First-principles data

Task: estimate the GGA-PBE result for a sheet of TaSSe.
Answer: a-axis lattice constant 3.407 Å, mean nearest-neighbour distance 2.525 Å, out-of-plane distance between the outermost atoms 3.236 Å, shortest Ta nearest-neighbour distance 2.478 Å and longest Ta–neighbour distance in the first coordination sphere 2.618 Å

Q: What does GGA-PBEsol give for NaCl-type TlBr (uniaxial strain ∥ [001]: +2.4%)?
A: The ρ is 6.574 g/cm3, the mean nearest-neighbour distance is 3.270 Å, the shortest Tl nearest-neighbour distance is 3.270 Å, the longest Tl–neighbour distance in the first coordination sphere is 3.358 Å and the mean lateral strain ε_lat is -0.299 %.
As measured, unstrained TlBr (cubic, Pm-3m) has a density of 7.56 g/cm³ (298 K).